DFT results

* Ca3SnPb2Se6 (C2/m): WC (remark: doubtful: it includes the strain energy of another functional's geometry) mixing enthalpy with respect to P4/mmm CaPbSe2 and P4/mmm CaSnSe2 0.524 meV per atom